First-principles data

1. ScLiZnAl (space group F-43m): r2SCAN formation energy per atom -0.33 eV/atom
2. rhombohedral KHCl2 (space group R-3m), with the lattice vectors of TlHCl2: HSE06 calculated band gap Eg 6.52 eV